DFT results

Crystal, Functional, γ_int [J/m2]
Na/BeTe(001) Schottky junction, DFT-r2SCAN, -1.80